First-principles data

rev-vdW-DF2 run on OH-terminated α-cristobalite SiO2(101) with 4.9 single Si-OH groups per nm², band of the bend of OH bonded to Si (mixed with the Si-O stretch of OH bonded to Si; motion of the slab's own bonds; the lower in wavenumber of 2 such; 2 modes per cell) at the reacting site after the step O-SiMe3* + MoO2Cl2 → O-MoO2Cl* + SiMe3Cl (earlier: SiMe3(NMe2) binds at O-H and loses NMe2 as HNMe2), 1.6 nm² cell (remark: such values missed their lab check in r2SCAN+rVV10; the product may have lower forms; less sure, as it couples to atoms that were held) finished: harmonic wavenumber (intensity-weighted mean) = 845 cm-1